trigonal gallium chromium selenide (GaCrSe₃) (space group P31c) was studied in r²SCAN+rVV10 (remark: the magnetic order is undecided), where its magnetic moment per atom equals 0.6 μ_B/atom.
Within r²SCAN+U, monoclinic calcium vanadium oxide (Ca₅V₂O₁₀) (space group P2₁/c) is found to have a magnetic moment per atom of 0.0 μ_B/atom.